Calculated properties

Task: estimate the r2SCAN+rVV10 result for the reaction O-H* + Hf(MeCp)2Me2 → O-Hf(MeCp)Me2* + MeCpH (Hf(MeCp)2Me2 = dimethylbis(methylcyclopentadienyl)hafnium) on methylated a-SiO2 (SiOCH model) with 2.8 Si-CH3 and 1.4 OH per nm² (surface cell area 1.45 nm²) (remark: this method missed its lab check on barriers; one patch of a glass that a learned potential made; the slab may have a lower form).
Answer: activation barrier (from the adsorbed state) 1.28 eV and transition-state energy (relative to the separated reactants) 0.47 eV

Task: estimate the RPBE//r2SCAN+rVV10 result for the etch step (*Si)SiI3 + I(g) → *Si• + SiI4(g) (I• breaking the last Si-Si back bond; once the site has reacted with 2 HI) on Si(100)-(2×1), with one H on each dimer atom (1.18 nm² cell) (remark: r2SCAN+rVV10 missed its lab check on barriers; a barrierless path may exist; a lower path may exist; its electronic state is in doubt; other bonds change too; semilocal DFT tends to lower or remove radicals' barriers).
Answer: activation barrier (from the adsorbed state) 1.06 eV and reverse barrier (from the adsorbed products) 2.83 eV